First-principles data

When the (112̄0) face of trigonal La₃P₂S (P3̄m1, no. 164) (film 6.3 angstroms in thickness) is calculated with DFT-HSE06, the work function is 2.76 eV.

When the (0 1 0) face of monoclinic Ge₂IrPt (P2₁/m, no. 11) (film 3.7 angstroms in thickness) is calculated with DFT-HSE06, the near-Fermi-level density of states (DOS, window half-width ≈ 0.2 eV) is 0.446 states/eV per atom.

We ran vdW-DF2 on the (1 0 1) face of tetragonal IrNi₅Zn₄ (P4/mmm, no. 123) (film 10.4 angstroms in thickness) and found that its work function is 4.73 eV.

We ran PBE0 on the neutral Agᵢ defect in rhombohedral Ag₃CuF₈ (R3̄m, no. 166) (calculated in a cell of 24 atoms) (remark: doubtful: a hybrid seldom loses a moment, so this one has probably kept a false state from its start) and found that its calculated largest E_g near the Fermi energy is 1.972 eV, its calculated occupied-unoccupied gap is 0.000 eV, its total spin moment per cell is 0.000 μ_B and its largest on-site spin moment is 1.144 μ_B.

We ran WC on the (1 1 0) face of orthorhombic H₆PtSr₂ (Cmce, no. 64) (film 5.1 angstroms in thickness) (remark: doubtful: it includes the strain energy of another functional's geometry) and found that its surface energy γ is 0.65 J/m2.

When the (0 1 0) face of monoclinic Cu₂S₄Tl₂Zr (C2/m, no. 12) (film 5.6 angstroms in thickness) is calculated with DFT-r2SCAN, the surface energy γ is 0.47 J/m2.

We ran r2SCAN+D4 on the (1 1 0) face of tetragonal HgO₂Rb₂ (I4/mmm, no. 139) (film 11.6 angstroms in thickness) and found that its surface energy γ is 0.23 J/m2.

When the (112̄0) face of hexagonal Co₃Ni₂Pd (P6̄m2, no. 187) (film 3.8 angstroms in thickness) is calculated with DFT-PBEsol, the surface energy γ is 2.53 J/m2.

We ran DFT-r2SCAN on the neutral V_Nb defect (site 2 of 3) in triclinic C₂Nb₅ (P1̄, no. 2) (calculated in a cell of 28 atoms) and found that its mean outward relaxation of the nearest neighbours around the defect is -0.046 Å and its largest host-atom relaxation distance is 0.127 Å.

When a neutral Y-on-Sb antisite in YPb2SbO6 (C2/m) (40-atom cell, from the pure elements) is calculated with DFT (LDA) (remark: doubtful: it includes the strain energy of another functional's geometry), the ΔE_f is -1.50 eV.

When monoclinic As₃ScTe₃Y₅ (Cm, no. 8) is calculated with DFT-HSE06, the volume per atom is 26.1 A^3/atom.

When Si substituting for Ga in InGa2As2Sb (I-4m2) (1 in 10) is calculated with DFT-r2SCAN (remark: doubtful), the energy of substitution is 1.14 eV.

When the Mn_Fe defect in tetragonal FeNi₂W (P4/mmm, no. 123) (25% Mn-doped) is calculated with DFT-r2SCAN, the near-Fermi-level density of states (DOS, window half-width ≈ 0.4 eV) is 0.778 states/eV per atom.

We ran DFT-PBEsol on tetragonal AlMnSi (I4mm, no. 107) and found that its Hill shear modulus is 144.5 GPa, its Young's modulus (Voigt–Reuss–Hill average) is 342.6 GPa, its elastic modulus C11 is 333.5 GPa, its elastic modulus C12 is 108.2 GPa, its elastic modulus C13 is 116.1 GPa and its elastic modulus C33 is 289.1 GPa.

We ran DFT-PBEsol on trigonal In₆MgSn₂ (P3̄m1, no. 164) and found that its E_f is -0.01 eV per atom.

We ran DFT-PBEsol on monoclinic In₂Ni₂Sr (C2/m, no. 12) and found that its lowest Γ-point phonon frequency excluding acoustic modes (imaginary reported as negative) is 97.02 cm-1.